Crystal  System  Theory  Remark  ¹⁷O C_Q [MHz]
amorphous-phase InGaZnO₄  O atom (bonded to 3 In and 1 Zn at 2.06 to 2.24 Å), melt-quench model no. 8, without defects  r2SCAN with semicore states  such values missed their lab check; a learned potential made the glass; the sign means little, as η is near 1  -3.00